First-principles data

HfCrIr6 (P4/mmm)
functional: mTASK
electronic DOS in a window of about ±0.2 eV centered on the Fermi energy: 0.542 states/eV per atom
largest on-site spin moment: 0.024 Bohr magnetons